First-principles data

## Au2AgIn2Sn in P-4m2
PET-OMat-S (machine-learned potential) results
shear modulus (Hill average): 7.75 GPa
Young's modulus (Hill average): 22.31 GPa
elastic constant C11: 76.31 GPa
elastic constant C12: 52.16 GPa
elastic constant C13: 54.60 GPa
elastic constant C33: 73.67 GPa